## monoclinic hafnium dioxide, C interstitial defect (C_i), overall spin moment 1 μB when the defect charge is +3, 0 μB when it is +2, metastable arrangement when it is +3
HISS results
remark: one charge is never the lowest (negative U); the host also self-traps holes; such barriers missed their lab check, and real ones can be far lower
ΔEb for hole capture, q = +2 (classical, from potential energy curves along the configuration coordinate): 0.01 eV
Eb (Marcus), hole capture, q = +2: 0.02 eV

## appearance of F⁺ from gaseous MoOF4 under electron impact (co-products: MoOF3 + 2 e⁻)
CCSD(T)//ωB97X-D3(BJ) results
remark: not checked against measurements; some of this molecule's thresholds have a large triples correction
thermodynamic threshold energy at 0 K: 21.73 eV